PtLa2Ba in R-3m, No. 166, neutral interstitial H atom, relative to the pure elements, supercell of 28 atoms by HSE (remark: doubtful: it includes the strain energy of another functional's geometry) => ΔE_f -0.91 eV